DFT results

neutral C atom interacting with a neutral As atom in vacuum, lowest state identified, negative values mean the arsenic end is negative by scalar-relativistic r²SCAN => dipole moment at a separation of 0.4 Å 3.51 D, dipole moment at a separation of 0.45 Å 3.72 D, dipole moment at a separation of 0.5 Å 3.19 D, dipole moment at a separation of 0.6 Å -0.13 D, dipole moment at a separation of 0.7 Å -0.75 D, dipole moment at a separation of 0.8 Å 0.22 D
gaseous AlMe3(OMe2) by PBE0-D3(BJ) => electric dipole moment 4.49 D, energy of the highest occupied molecular orbital -6.79 eV, computed E_gap (HOMO-LUMO) 6.37 eV, ZPE correction to the electronic energy 495.7 kJ/mol, standard molar entropy S°_m(298 K) 458 J/(mol K), harmonic wavenumber of the most intense infrared absorption 734 cm⁻¹
gaseous Mo(NtBu)Me, name: (tert-butylimido)(methyl)molybdenum by ωB97M-V without VV10//ωB97X-D3(BJ) => μ 0.38 D
gaseous GeH2(NMe2)2 by PBE0-D3(BJ) => electric dipole moment 0.09 D, energy of the highest occupied molecular orbital -6.07 eV, computed E_gap (HOMO-LUMO) 5.85 eV, ZPE correction to the electronic energy 472.4 kJ/mol, standard molar entropy S°_m(298 K) 421 J/(mol K), harmonic wavenumber of the most intense infrared absorption 2957 cm⁻¹
gaseous [GaMe2I]2 by PBE0-D3(BJ) => electric dipole moment 0.05 D, energy of the highest occupied molecular orbital -7.25 eV, computed E_gap (HOMO-LUMO) 6.45 eV, ZPE correction to the electronic energy 384.1 kJ/mol, standard molar entropy S°_m(298 K) 566 J/(mol K), harmonic wavenumber of the most intense infrared absorption 783 cm⁻¹
gaseous GaC8F3H15NO, the monomer of Ga2(C6H9F3NO)2(Me)4 (C6H9F3NO has SMILES CC(C)(C)N=C([O-])C(F)(F)F), from the crystal with space group P21/c, 2 formula units per primitive cell, hypothetical packing copied from the Al analogue, an ordered model of a disordered crystal by rev-vdW-DF2 => dipole moment μ 3.51 D
gaseous Pt(CH3)(cod)Cl, cod: 1,5-cyclooctadiene by ωB97X-D3(BJ) => dipole moment μ 6.58 D
gaseous RuH(SiH3)(CH3)Cp(CO) by ωB97X-D3(BJ) => dipole moment μ 3.50 D
gaseous Ru(C2H4)(CO)4 by PBE0-D3(BJ) => electric dipole moment 1.25 D, energy of the highest occupied molecular orbital -6.77 eV, computed E_gap (HOMO-LUMO) 5.33 eV, ZPE correction to the electronic energy 230.8 kJ/mol, standard molar entropy S°_m(298 K) 456 J/(mol K), harmonic wavenumber of the most intense infrared absorption 2122 cm⁻¹
gaseous SbMe2(OH) by PBE0-D3(BJ) => electric dipole moment 1.26 D, energy of the highest occupied molecular orbital -6.73 eV, computed E_gap (HOMO-LUMO) 6.02 eV, ZPE correction to the electronic energy 224.3 kJ/mol, standard molar entropy S°_m(298 K) 359 J/(mol K), harmonic wavenumber of the most intense infrared absorption 914 cm⁻¹
gaseous BMe(NEtMe), name: (ethylmethylamido)(methyl)boron by ωB97M-V without VV10//ωB97X-D3(BJ) => μ 1.94 D
gaseous MoI4 by PBE0-D3(BJ) => electric dipole moment 0.00 D, energy of the highest occupied molecular orbital -6.75 eV, computed E_gap (HOMO-LUMO) 3.11 eV, ZPE correction to the electronic energy 7.3 kJ/mol, standard molar entropy S°_m(298 K) 429 J/(mol K), harmonic wavenumber of the most intense infrared absorption 267 cm⁻¹